First-principles data

Compound	Case	Functional	Rise of the Br (at 16.46 fs) [Å]	Rise of the Br (at 35.04 fs) [Å]	Rise of the Br (at 56.96 fs) [Å]	Rise of the Br (at 78.82 fs) [Å]	Rise of the Br (at 110.67 fs) [Å]	Rise of the Br (at 152.52 fs) [Å]
Br/Cu(110) at a coverage of 11.2 atoms/nm²	recoil ejection of Br from the surface, kick along the outward normal to the Br atom, which has 2 Br-Cu bonds to the surface and is outermost, 0.72 nm² cell at 0 K, one trajectory after a recoil of 4.446 eV	r2SCAN molecular dynamics	0.53	1.06	1.59	2.02	2.53	3.06